DFT results

The point defect Ta(i) in 4H-silicon carbide (total magnetic moment 0 μB for q = +3 and 1 μB for q = +2) was studied in HISS, where its generalised configuration coordinate offset ΔQ between the +3 and +2 charge states equals 2.00 amu^½ Å and its max. atomic displacement, +3/+2 equals 0.13 angstrom. a T-phase (P42/nmc) HfO2 (110) film with 6 layers of metal ions and vacuum on both sides (Miller indices referred to a 3.6 × 3.6 × 5.2 Å cell, 1×2 surface cell, clean surfaces, symmetry-constrained) was studied in HSE06 on r2SCAN+rVV10 geometries (remark: this method missed its lab check; keeps its phase only while its symmetry is held; the k-mesh can miss a band edge), where its ionisation energy I from bulk Ev (mean of top and bottom faces) equals 9.31 eV. Within r2SCAN, the point defect Nb(Ge) in rutile germanium dioxide in No. 136 (charge +1, atom: O with 2 Ge at 1.89 Å and 1 Nb at 1.97 Å, 2.0 Å from the defect) is found to have a net Bader charge on O in the ground state of -1.26 e and a Δq_Bader(O) relative to the pristine bulk of 0.03 e. One Cl2 molecule in amorphous organosilicate dielectric (SiCOH) averaging 0.67 methyl groups per silicon atom (simulated as Si27C18O45H54) (most favorable site in one cell, center to nearest glass atom 2.87 Å before insertion, shortest contact after insertion 2.72 Å for Cl–O) was studied in rev-vdW-DF2 on r2SCAN+rVV10 geometries (remark: not checked against measurements; the glass is a bond-switching model; for the intact gas, which may also react with the glass), where its insertion energy (from the gas phase, negative when bound) equals -0.46 eV. Within HSE06, the point defect Ti(Hf) in ordered Hf0.5Zr0.5O2 in No. 7 (polar orthorhombic phase, Hf and Zr in alternate (001) planes, charge +2, spin 1, about C1 symmetry, nucleus: Zr with 7 O at 2.10 to 2.23 Å, 2.19 Å from the atom with the most spin) (remark: hardly checked against measurements for such a metal; a lower, rearranged state exists; the isotropic part is numerically unsure by about 3 MHz; the isotropic part lacks core polarization) is found to have an a_iso(⁹¹Zr) of 6.13 MHz. rock-salt tin arsenide was studied in LAK (remark: not checked against measurements), where its total Fermi surface area, summed over both spins equals 31.3 Å⁻², its average Fermi velocity equals 15.2 ×10⁵ m/s and its DOS at EF equals 0.305 states/(eV atom). Pt2Si (diplatinum silicide) in No. 139 (under uniaxial tension along [110], all other stress components relaxed) was studied in r2SCAN, where its true stress in tension at 1% strain equals 3.20 GPa, its true stress in tension at 1.75% strain equals 5.51 GPa and its true stress in tension at 2.1% strain equals 6.10 GPa. *CNH2 → *CNH + *H on the Hf/N-terminated HfN(100) facet was studied in RPBE//rev-vdW-DF2 (remark: not checked against measurements; the program warned about an electronic state), where its ΔE of reaction with adsorbates at infinite separation equals -1.11 eV.